According to SCAN, Ag3HgSe2 in R32 (remark: doubtful: it includes the strain energy of another functional's geometry) has a heat of formation of 0.00 eV/atom. At the GGA-PBEsol level, Ba2EuSb2 in P-3m1 shows a heat of formation of -0.97 eV/atom. At the r²SCAN+D3(BJ) level, C9H7P3 in P-1 shows a heat of formation of 0.25 eV/atom. At the GGA-PBEsol level, CdS in P4_2/mnm shows a heat of formation of -0.58 eV/atom. Experiment gives CdS (α, wurtzite, P63mc) a formation enthalpy of -34.5 kcal/mol, or -0.748 eV/atom (298 K). At the GGA-PBEsol level, In6GaP2Sb5 in R3m shows a heat of formation of -0.06 eV/atom. According to r²SCAN+D3(BJ), Sr2TeCl2 in R-3m has a heat of formation of -2.49 eV/atom. According to DFT-LDA, TaIr3Al2 in P4/mmm has a heat of formation of -0.94 eV/atom. At the r2SCAN meta-GGA level, Fe7Si in I4/mmm (remark: doubtful: it includes the strain energy of another functional's geometry) shows a heat of formation of -0.07 eV/atom. According to MACE-MPA-0 (machine-learned potential), Cu4Sn2Te5S in Cm has a heat of formation of -0.12 eV/atom. At the HSE06 hybrid DFT level, SrMnPb in P4/nmm (remark: not the ground state; doubtful: it includes the strain energy of another functional's geometry) shows a heat of formation of -0.36 eV/atom. At the HSE06 hybrid DFT level, La4BiSbS4 in P4/mmm (remark: doubtful: it includes the strain energy of another functional's geometry) shows a heat of formation of -1.62 eV/atom. At the vdW-DF2 level, GaBNP in C2/m shows a heat of formation of -0.37 eV/atom. According to GGA-PBEsol, ZrV3C2N2 in P-6m2 has a heat of formation of -0.71 eV/atom. According to vdW-DF-cx, Ca2HfZr3Ir4 in C222 (remark: doubtful: it includes the strain energy of another functional's geometry) has a heat of formation of -0.64 eV/atom. At the GGA-PBEsol level, MgLuCu2 in Fm-3m shows a heat of formation of -0.17 eV/atom. According to GGA-PBEsol, La2AsN in Fd-3m has a heat of formation of -1.31 eV/atom. According to PET-MAD-S 1.6+D3(BJ) (machine-learned potential), Al2Ga2SSe5 in Cm has a heat of formation of -0.80 eV/atom. At the OFR2 level, La3TiAl2O9 in P-3m1 (remark: doubtful: it includes the strain energy of another functional's geometry) shows a heat of formation of -3.38 eV/atom. According to HSE06 hybrid DFT, SbB2NAs2 in Imm2 (remark: doubtful: it includes the strain energy of another functional's geometry) has a heat of formation of 0.21 eV/atom. At the GGA-PBEsol level, Zr3C2 in P4/mbm shows a heat of formation of -0.33 eV/atom. At the r2SCAN meta-GGA level, CaMn2O3 in Cmmm shows a heat of formation of -2.19 eV/atom. At the HSE06 hybrid DFT level, Mg2GeS4 in Fd-3m shows a heat of formation of -0.98 eV/atom. According to HSE06 hybrid DFT, PtPd2NiGe4 in Pm (remark: doubtful: it includes the strain energy of another functional's geometry) has a heat of formation of -0.51 eV/atom. At the GGA-PBEsol level, Ag2AlGaS2Te2 in C2 shows a heat of formation of -0.41 eV/atom.